TiSnS₄, sheet, in-plane ε_xx = ε_yy = +3%
functional: DFT (PBE)
E_vac − E_CBM: 6.3 eV

ordered Zn₀.₅Cd₀.₅Ga₀.₅In₁.₅O₄ (space group R3m, no. 160)
functional: DFT (r2SCAN)
volumetric mass density: 6.723 g/cm^3
mean NN distance: 2.061 Å
lattice constant a: 6.357 Å
unit-cell parameter c: 15.24 Å
mean distance d_avg of the 6 nearest atoms from the In site: 2.170 Å

CdZnO2 (space group P4/nmm)
functional: rev-vdW-DF2
mean atomic volume: 14 Å3/atom

Sr₃CoCrO₆ (space group R-3c, no. 167)
functional: PBE+U
mean atomic volume: 13 Å3/atom